Computed values

orthorhombic TlOCN [No. 46]
functional: r2SCAN meta-GGA
high-frequency dielectric constant ε∞: 3.71

BaSnF4 [P4/nmm]
functional: an independent-particle absorption spectrum (r²SCAN, shifted to HSE06's gap)
refractive-index anisotropy at 589 nm: 0.081
n(589 nm): 1.78
calculated energy of the absorption threshold above the fundamental gap: 0.04 eV